DFT results

Within TPSSh, Cu$_{2}$CaGeSe$_{4}$ [No. 121] is found to have a calculated band gap of 1.47 eV.

Within r²SCAN, HgZnTe$_{2}$ [No. 186] is found to have an elastic constant C33 of 83.36 GPa, an elastic constant C44 of 16.05 GPa, a Poisson's ratio (Hill average) of 0.317, a longitudinal speed of sound in a polycrystal of 3.162 km/s, a transverse speed of sound in a polycrystal of 1.637 km/s and an elastic Debye temperature of 172.2 K.

RuCuF$_{6}$ [No. 163] (on the lattice of RuAgF6) was studied in HSE, where its largest spin moment on one atom equals 1.855 μB.

Within GGA-PBEsol, V$_{2}$Re$_{7}$ [No. 164] is found to have a calculated band gap of 0.00 eV.